Simulation summary

[GGA-PBEsol] Al6N5P (space group #157), point defect Ge_P, 1 out of 6: net magnetic moment of the simulation cell (spin only) = 1 Bohr magnetons, largest atomic spin magnetic moment = 0.252 Bohr magnetons